- Na4CrO4 (P-1): r²SCAN+U G 29.1 GPa, elastic modulus 75.0 GPa, Poisson's ratio ν 0.29, crystallographic density Dx 2.85 g/cm^3, bulk modulus (K) 58.9 GPa, A^U 0.39
- Ba3Pt8Zn (R3m): DFT-r2SCAN G 30.8 GPa, elastic modulus 84.6 GPa, Poisson's ratio ν 0.38, crystallographic density Dx 13.9 g/cm^3, bulk modulus (K) 113 GPa, A^U 1.2
- SrIr2Al9 (I41/amd): DFT-r2SCAN G 56.5 GPa, elastic modulus 145 GPa, Poisson's ratio ν 0.29, crystallographic density Dx 5.87 g/cm^3, bulk modulus (K) 113 GPa, A^U 0.16
- Ba4Y2Cu7O15 (Cmmm): DFT-r2SCAN G 54.8 GPa, elastic modulus 143 GPa, Poisson's ratio ν 0.31, crystallographic density Dx 6.28 g/cm^3, bulk modulus (K) 117 GPa, A^U 1.2
- Mg3Au (P-3c1): DFT-r2SCAN G 34.1 GPa, elastic modulus 86.8 GPa, Poisson's ratio ν 0.27, crystallographic density Dx 5.63 g/cm^3, bulk modulus (K) 64.2 GPa, A^U 0.12
- Sr2IrCuN (P4/mmm): DFT-r2SCAN G 39.6 GPa, elastic modulus 101 GPa, Poisson's ratio ν 0.28, crystallographic density Dx 6.81 g/cm^3, bulk modulus (K) 64.8 GPa, A^U 3.1
- Ta2FePd (P4/mmm): DFT-r2SCAN G 70.7 GPa, elastic modulus 190 GPa, Poisson's ratio ν 0.35, crystallographic density Dx 14.3 g/cm^3, bulk modulus (K) 208 GPa, A^U 0.96
- Mg8Pt2In (C2/m): DFT-r2SCAN G 15.2 GPa, elastic modulus 41.5 GPa, Poisson's ratio ν 0.36, crystallographic density Dx 4.97 g/cm^3, bulk modulus (K) 50.0 GPa, A^U 4.2
- Hf2O(AsO4)2 (C2/m): DFT-r2SCAN G 45.3 GPa, elastic modulus 115 GPa, Poisson's ratio ν 0.27, crystallographic density Dx 5.93 g/cm^3, bulk modulus (K) 65.2 GPa, A^U 2.6
- Sr2RhPtZn (Imm2): DFT-r2SCAN G 30.8 GPa, elastic modulus 80.5 GPa, Poisson's ratio ν 0.31, crystallographic density Dx 7.80 g/cm^3, bulk modulus (K) 69.2 GPa, A^U 0.35
- GdIn (Pmmm): DFT-r2SCAN G 26.7 GPa, elastic modulus 69.5 GPa, Poisson's ratio ν 0.30, crystallographic density Dx 8.40 g/cm^3, bulk modulus (K) 57.7 GPa, A^U 3.2
- Sr2Ag3Au (Cm): DFT-r2SCAN G 19.9 GPa, elastic modulus 52.7 GPa, Poisson's ratio ν 0.33, crystallographic density Dx 7.64 g/cm^3, bulk modulus (K) 49.3 GPa, A^U 0.37
- Ti3TaFe2 (P4/mmm): DFT-r2SCAN G 70.9 GPa, elastic modulus 177 GPa, Poisson's ratio ν 0.25, crystallographic density Dx 8.31 g/cm^3, bulk modulus (K) 117 GPa, A^U 0.37
- Sc4ZrN4 (I4/m): DFT-r2SCAN G 125 GPa, elastic modulus 303 GPa, Poisson's ratio ν 0.21, crystallographic density Dx 4.67 g/cm^3, bulk modulus (K) 177 GPa, A^U 0.02
- Pd2Zn3In (P6/mmm): DFT-r2SCAN G 31.6 GPa, elastic modulus 87.0 GPa, Poisson's ratio ν 0.38, crystallographic density Dx 8.98 g/cm^3, bulk modulus (K) 115 GPa, A^U 1.4
- Li2Sr3 (P42/mnm): DFT-r2SCAN G 7.5 GPa, elastic modulus 18.8 GPa, Poisson's ratio ν 0.25, crystallographic density Dx 2.16 g/cm^3, bulk modulus (K) 12.7 GPa, A^U 0.38
- Yb2O2Se (P-3m1): DFT-r2SCAN G 56.3 GPa, elastic modulus 144 GPa, Poisson's ratio ν 0.28, crystallographic density Dx 9.13 g/cm^3, bulk modulus (K) 106 GPa, A^U 0.20
- Sc2TiZn (P4/mmm): DFT-r2SCAN G 45.9 GPa, elastic modulus 114 GPa, Poisson's ratio ν 0.25, crystallographic density Dx 4.23 g/cm^3, bulk modulus (K) 74.7 GPa, A^U 1.3
- ScZrW4 (F-43m): DFT-r2SCAN G 81.2 GPa, elastic modulus 216 GPa, Poisson's ratio ν 0.33, crystallographic density Dx 13.1 g/cm^3, bulk modulus (K) 207 GPa, A^U 0.14
- Sc8Ru2In (Imm2): DFT-r2SCAN G 28.7 GPa, elastic modulus 76.9 GPa, Poisson's ratio ν 0.34, crystallographic density Dx 4.78 g/cm^3, bulk modulus (K) 81.0 GPa, A^U 0.73
- Ba2Au4Ge3Si (P-4m2): DFT-r2SCAN G 33.8 GPa, elastic modulus 88.1 GPa, Poisson's ratio ν 0.31, crystallographic density Dx 9.69 g/cm^3, bulk modulus (K) 75.5 GPa, A^U 0.23
- Sc5Ru4Pd (P4/mmm): DFT-r2SCAN G 58.3 GPa, elastic modulus 154 GPa, Poisson's ratio ν 0.32, crystallographic density Dx 7.38 g/cm^3, bulk modulus (K) 144 GPa, A^U 0.44
- PdRhF6 (P21/c): DFT-r2SCAN G 23.5 GPa, elastic modulus 61.1 GPa, Poisson's ratio ν 0.30, crystallographic density Dx 5.35 g/cm^3, bulk modulus (K) 50.7 GPa, A^U 5.6
- Ca4La2Bi3O2 (I4/mmm): r²SCAN+rVV10 G 34.5 GPa, elastic modulus 85.4 GPa, Poisson's ratio ν 0.24, crystallographic density Dx 6.20 g/cm^3, bulk modulus (K) 54.6 GPa, A^U 0.73
- Ca2MgIn (P4/mmm): DFT-r2SCAN G 23.8 GPa, elastic modulus 57.5 GPa, Poisson's ratio ν 0.21, crystallographic density Dx 3.13 g/cm^3, bulk modulus (K) 32.7 GPa, A^U 2.1
- Hf2ZrZn3 (P4/mmm): DFT-r2SCAN G 54.5 GPa, elastic modulus 142 GPa, Poisson's ratio ν 0.31, crystallographic density Dx 9.98 g/cm^3, bulk modulus (K) 122 GPa, A^U 1.7
- La6NiBi2 (P-62m): r²SCAN+rVV10 G 20.8 GPa, elastic modulus 54.1 GPa, Poisson's ratio ν 0.30, crystallographic density Dx 7.61 g/cm^3, bulk modulus (K) 44.8 GPa, A^U 0.16
- YTiRuSi2 (I-4m2): DFT-r2SCAN G 60.2 GPa, elastic modulus 159 GPa, Poisson's ratio ν 0.32, crystallographic density Dx 5.70 g/cm^3, bulk modulus (K) 145 GPa, A^U 0.50
- CaNi3AlB (P6/mmm): DFT-r2SCAN G 65.9 GPa, elastic modulus 170 GPa, Poisson's ratio ν 0.29, crystallographic density Dx 5.43 g/cm^3, bulk modulus (K) 135 GPa, A^U 0.47
- IrPTe (P21/c): DFT-r2SCAN G 97.3 GPa, elastic modulus 241 GPa, Poisson's ratio ν 0.24, crystallographic density Dx 10.1 g/cm^3, bulk modulus (K) 153 GPa, A^U 0.45
- SmAu2Si2 (I4/mmm): DFT-r2SCAN G 54.2 GPa, elastic modulus 142 GPa, Poisson's ratio ν 0.31, crystallographic density Dx 10.7 g/cm^3, bulk modulus (K) 124 GPa, A^U 0.53
- BaSr2In3 (P4/mmm): DFT-r2SCAN G 17.7 GPa, elastic modulus 44.2 GPa, Poisson's ratio ν 0.25, crystallographic density Dx 5.18 g/cm^3, bulk modulus (K) 29.0 GPa, A^U 2.1